Simulation summary

compound  symmetry  case  functional  RI at 589 nm (incl. excitons)
AlGaBeSe4  I-4, No. 82  (001) biaxial strain, ε = -0.8%  HSE06+BSE  2.804